{"formula": "an O vacancy near the interface of amorphous Al2O3 on β-Ga2O3(-201)", "case": "6.0 Å into the β-Ga2O3 from interface 2, at a site bonded to 4 Ga", "xc": "HSE06", "remark": "one site in one model; a metastable level; this method missed its lab check", "transition level above valence band of β-Ga2O3 (+2/+1) [eV]": 4.07, "transition level below conduction band of β-Ga2O3 (+2/+1) [eV]": 0.12, "transition level above valence band of amorphous Al2O3 (+2/+1) [eV]": 3.38, "transition level below conduction band of amorphous Al2O3 (+2/+1) [eV]": 2.06, "transition level above valence band of β-Ga2O3 (+1/0) [eV]": 2.81, "transition level below conduction band of β-Ga2O3 (+1/0) [eV]": 1.38}